Simulation summary

Pca2₁ ZrO<sub>2</sub> with 12.5% Al on cation sites and compensating vacancies on 3.12% of O sites, dopants filling adjacent cation planes perpendicular to the b axis in turn, stress-free, Zr28Al4O62 cell, uniform polarization reversal through the tetragonal structure by r2SCAN+rVV10 (remark: not checked against measurements; the polar phase is strongly distorted; the tetragonal structure is distorted; the reversed state isn't stable) -> barrier to reach the tetragonal phase 1.9 meV per formula unit